monoclinic Sr3LaCr2Mo2O12 (Pm) was studied in r²SCAN+U, where its heat of formation equals -2.81 eV/atom.
Within r²SCAN, cubic Ba4AgZr3O12 (Im-3m) is found to have a heat of formation of -2.98 eV/atom.